Computed values

When Ti4PtAg (P4/mmm) is calculated with BEEF-vdW, the formation enthalpy is -0.33 eV per atom.

We ran HSEsol on BaAg2GaSn (Imm2, orthorhombic) and found that its average DOS within approximately ±0.2 eV of the Fermi level is 0.350 states/eV per atom.

We ran r²SCAN on Ca2SnPtO6 (C2/m, monoclinic) and found that its calculated Eg is 1.78 eV.

When GeSn2S6 (R-3, rhombohedral) is calculated with HSE06+D3(BJ), the calculated Eg is 2.02 eV.

We ran MACE-MPA-0+D3(BJ) (machine-learned potential) on LiZnBO3 (P-1, triclinic) and found that its formation enthalpy is -2.23 eV per atom.

When 3R-molybdenum disulphide (under uniaxial strain of -2% in the [1-100] direction) is calculated with HSE06+D3, the lowest zone-center optical phonon frequency (negative if imaginary) is 301.6 1/cm.

We ran r²SCAN on TiNi6In (P4/mmm, tetragonal) and found that its room-temperature resistivity is 17.9 μΩ·cm.

When GaAl3Sb3As (Pmm2) (-1.5% biaxial strain in the (100) plane) is calculated with HSE, the calculated direct gap Eg,dir is 1.151 eV, the strain energy is 5.013 meV/atom and the average of the two in-plane principal stresses (tension taken as positive) is -1.960 GPa.